crystal, case, method, remark, trap charge state in equilibrium with EF at Ev of 4H-SiC [e], stable charge state for EF at the 4H-SiC conduction band minimum [e]
interstitial O near the interface of SiO2 on the polar faces of 4H-SiC (model 3), "0.7 Å into the amorphous SiO2 from interface 1, the Si face, (0001), of 4H-SiC against SiO2, bonded to 1 C + 1 Si at charge +2, bonded to 2 Si at charge -2", HISS, one site in one model; shallow levels aren't counted, 2, 0.00